According to one-shot HSE06 on r²SCAN+rVV10 orbitals and geometries, a freestanding (011)-oriented monoclinic HfO2 (P21/c) thin film with a thickness of 8 cation layers (with 1 × (3 O replaced by 2 N) on each face per 37 Å² cell) (remark: not checked against measurements; the k-mesh can miss a band edge) has an electron affinity E_vac − E_C (bulk E_C, avg. of both faces) of 0.94 eV.
According to one-shot HSE06 on r²SCAN+rVV10 orbitals and geometries, a freestanding (-101)-oriented monoclinic Hf0.5Zr0.5O2 (P21/c) thin film with a thickness of 8 cation layers (Hf and Zr in alternate planes, with 3 × (O replaced by 2 F) on each face per 35 Å² cell) (remark: not checked against measurements; the k-mesh can miss a band edge) has an electron affinity E_vac − E_C (bulk E_C, avg. of both faces) of 3.71 eV.
According to one-shot HSE06 on r²SCAN+rVV10 orbitals and geometries, a slab model of the orthorhombic Pca21 ZrO2 (111) surface (free-standing, 8 cation layers) (polar axis c, in-plane lattice relaxed, with areas as cut, bare) (remark: not checked against measurements; the k-mesh can miss a band edge) has an E_ea relative to the bulk conduction-band edge (positively polarised face) of 1.20 eV and an E_vac − E_CBM(bulk) at the negative polar face of 3.91 eV.